Within r2SCAN, an In atom (bonded to 6 O; 2.43 Å from the defect) at interstitial H (charge -1; as a hydroxyl; nearest metals In at 2.4 Å, In at 2.6 Å, Zn at 2.7 Å, Zn at 2.7 Å and In at 2.8 Å) in amorphous indium zinc oxide with an atomic In:Zn ratio of 2:1 (remark: not checked against measurements; a learned potential made the glass; it may ionize in a larger cell; metals trap two of the electrons, and in HSE06 such forms are almost never as stable as charge +1; without the cell's charged background, about 0.2 eV higher per unit of positive charge; with the core hole its sign may differ) is found to have an initial-state In 1s binding-energy shift (relative to its element's mean in the defect-free film) of 0.02 eV and an initial-state In 1s binding-energy shift (relative to the same atom without the defect) of -0.15 eV.
Within r2SCAN, an In atom (bonded to 5 O; 3.38 Å from the defect) at an O vacancy holding one H (charge -1; as H on metal; the missing O was bonded to 2 In and 2 Ga; nearest metals Ga at 2.3 Å, In at 2.3 Å, Ga at 2.5 Å, In at 2.7 Å and Ga at 2.8 Å) in amorphous indium gallium oxide with an atomic In:Ga ratio of 1:1 (remark: not checked against measurements; a learned potential made the glass; it may ionize in a larger cell; metals trap two of the electrons, and in HSE06 such forms are almost never as stable as charge +1; without the cell's charged background, about 0.2 eV higher per unit of positive charge; with the core hole its sign may differ) is found to have an initial-state In 1s binding-energy shift (relative to its element's mean in the defect-free film) of 0.20 eV and an initial-state In 1s binding-energy shift (relative to the same atom without the defect) of 0.04 eV.
An In atom (with a share of the trapped electrons; neighbours O at 2.19, 2.22, 2.38 and 2.50 Å; nearest metal Ga at 2.70 Å; 1.72 Å from the defect) at an O vacancy holding one H (charge -1; as H on metal; the missing O was bonded to 2 In, 1 Ga and 1 Zn; nearest metals In at 1.7 Å, Ga at 1.8 Å, Zn at 2.3 Å, In at 2.5 Å and Zn at 3.8 Å) in amorphous In-Ga-Zn-O (In:Ga:Zn = 4:1:1) was studied in r2SCAN (remark: not checked against measurements; a learned potential made the glass; metals trap two of the electrons, and in HSE06 such forms are almost never as stable as charge +1; without the cell's charged background, about 0.2 eV higher per unit of positive charge; with the core hole its sign may differ), where its initial-state In 1s binding-energy shift (relative to its element's mean in the defect-free film) equals 0.73 eV and its initial-state In 1s binding-energy shift (relative to the same atom without the defect) equals 0.30 eV.
An In atom (bonded to 4 O and 1 H; to 5 O without the defect; 1.86 Å from the defect) at an O vacancy with one H 2.9 Å away (charge -1; as H on metal; the missing O was bonded to 1 In and 3 Zn; the metals nearest to the vacant site are Zn at 1.5 Å, Zn at 1.6 Å, Zn at 1.9 Å, In at 2.7 Å and In at 2.9 Å) in amorphous indium zinc oxide with an atomic In:Zn ratio of 1:2 was studied in r2SCAN (remark: not checked against measurements; a learned potential made the glass; metals trap two of the electrons, and in HSE06 such forms are almost never as stable as charge +1; without the cell's charged background, about 0.2 eV higher per unit of positive charge; with the core hole its sign may differ), where its initial-state In 1s binding-energy shift (relative to its element's mean in the defect-free film) equals 0.36 eV and its initial-state In 1s binding-energy shift (relative to the same atom without the defect) equals 0.20 eV.
An In atom (bonded to 5 O; to 6 O without the defect; 2.28 Å from the defect) at an O vacancy (charge +2; the missing O was bonded to 1 In and 2 Ga; nearest metals In at 2.3 Å, Ga at 2.5 Å, Ga at 2.9 Å, Ga at 3.1 Å and Ga at 3.3 Å) in amorphous In-Ga oxide (In:Ga = 1:5) was studied in r2SCAN (remark: not checked against measurements; a learned potential made the glass; includes a lasting rearrangement of the glass; without the cell's charged background, about 0.2 eV higher per unit of positive charge; with the core hole its sign may differ), where its initial-state In 1s binding-energy shift (relative to its element's mean in the defect-free film) equals 0.25 eV and its initial-state In 1s binding-energy shift (relative to the same atom without the defect) equals 0.10 eV.
An In atom (bonded to 6 O; 3.20 Å from the defect) at an O vacancy (charge +2; the missing O was bonded to 3 In; nearest metals In at 2.3 Å, In at 2.4 Å, In at 2.4 Å, In at 3.2 Å and In at 3.5 Å) in amorphous indium zinc oxide with an atomic In:Zn ratio of 5:1 was studied in r2SCAN (remark: not checked against measurements; a learned potential made the glass; without the cell's charged background, about 0.2 eV higher per unit of positive charge; with the core hole its sign may differ), where its initial-state In 1s binding-energy shift (relative to its element's mean in the defect-free film) equals 0.37 eV and its initial-state In 1s binding-energy shift (relative to the same atom without the defect) equals 0.06 eV.
Within r2SCAN, an In atom (bonded to 6 O; 3.87 Å from the defect) at an O vacancy holding two H (charge +2; as one H on metal and a hydroxyl; the missing O was bonded to 1 In and 2 Ga; nearest metals Ga at 2.0 Å, Ga at 2.1 Å, In at 2.4 Å, In at 3.0 Å and Ga at 3.7 Å) in amorphous In-Ga oxide (In:Ga = 2:1) (remark: not checked against measurements; a learned potential made the glass; without the cell's charged background, about 0.2 eV higher per unit of positive charge; with the core hole its sign may differ) is found to have an initial-state In 1s binding-energy shift (relative to its element's mean in the defect-free film) of 0.00 eV and an initial-state In 1s binding-energy shift (relative to the same atom without the defect) of 0.11 eV.
An In atom (bonded to 5 O; 3.89 Å from the defect) at an O vacancy (charge 0; the missing O was bonded to 2 In and 1 Ga; nearest metals In at 1.5 Å, In at 2.0 Å, Ga at 2.1 Å, Ga at 3.2 Å and Zn at 3.4 Å) in amorphous In-Ga-Zn-O (In:Ga:Zn = 2:1:2) was studied in r2SCAN (remark: not checked against measurements; a learned potential made the glass; with the core hole its sign may differ), where its initial-state In 1s binding-energy shift (relative to its element's mean in the defect-free film) equals 0.03 eV and its initial-state In 1s binding-energy shift (relative to the same atom without the defect) equals 0.19 eV.